First-principles data

| Formula | Space group | System | Theory | Lowest static phonon frequency in the supercell at 1300 K (SCPH, r2SCAN-corrected potential) [cm^-1] | SCPH static frequency of the lowest cell-doubling phonon at 1300 K with an r2SCAN-corrected MLIP [cm^-1] | Static-limit frequency of the softest q = 0 optical phonon at 1300 K from SCPH with a machine-learned force field corrected to r²SCAN [cm^-1] | Degree of anharmonicity at 1300 K with zero-point vibrations included (SCPH, ML potential corrected to r2SCAN) | V(1300 K) from SCPH with an ML potential corrected to r²SCAN [Å³/atom] | F_vib(1300 K, SCPH, r2SCAN-corrected MLIP) [meV/atom] |
|---|---|---|---|---|---|---|---|---|---|
| xenotime yttrium(III) phosphate | I41/amd, no. 141 | temperature: 1300 | self-consistent phonons (a learned potential corrected by r2SCAN, on DFT's structure as the potential relaxed it when warm) | 57 | 68 | 132 | 0.30 | 12.29 | -281.4 |